Computed values

Q: What does HSE06 give for Sc on Ga's site next to interstitial N in wurtzite GaN (P63mc) (charge +2, spin 1/2, about Cs symmetry, nucleus: Ga with 4 N at 1.91 to 2.01 Å, 4.54 Å from the atom with the most spin, mean of 2 alike) (remark: the isotropic part lacks core polarization)?
A: The isotropic ⁶⁹Ga hyperfine coupling a is 7.01 MHz and the axial ⁶⁹Ga hyperfine coupling b (A∥ = a + 2b) is 1.15 MHz.

Task: estimate the HSE06 result for aluminum on the gallium site neighboring iron on the gallium site in β-Ga₂O₃ (charge 0, spin 5/2, on the Ga site with 6 O at a mean 2.00 Å and the Ga site with 6 O at a mean 2.00 Å, about C1 symmetry, nucleus: Ga with 4 O at 1.83 to 1.86 Å, 3.3 Å from the atom with the most spin) (remark: the isotropic part lacks core polarization).
Answer: isotropic ⁶⁹Ga hyperfine coupling a 4.98 MHz and axial ⁶⁹Ga hyperfine coupling b (A∥ = a + 2b) 0.74 MHz

Task: estimate the PBEsol on HSE06 geometries result for carbon on the aluminum site neighboring gallium on the aluminum site in α-Al₂O₃ (R-3c) (charge +3, spin 1, about C1 symmetry, nucleus: Ga with 5 O at 1.84 to 2.11 Å, part of the defect, 3.36 Å from the atom with the most spin) (remark: the isotropic part lacks core polarization).
Answer: isotropic ⁶⁹Ga hyperfine coupling a -7.76 MHz and axial ⁶⁹Ga hyperfine coupling b (A∥ = a + 2b) 0.55 MHz

Task: estimate the PBEsol on HSE06 geometries result for iridium on the gallium site in gallium arsenide GaAs (charge +1, spin 1/2, about C3v symmetry, nucleus: Ga with 4 As at 2.45 to 2.46 Å, 8.07 Å from the atom with the most spin, mean of 3 alike) (remark: sensitive to the k-mesh; rough, as it's sensitive to the k-mesh; the isotropic part lacks core polarization).
Answer: isotropic ⁶⁹Ga hyperfine coupling a 34.4 MHz and axial ⁶⁹Ga hyperfine coupling b (A∥ = a + 2b) 0.97 MHz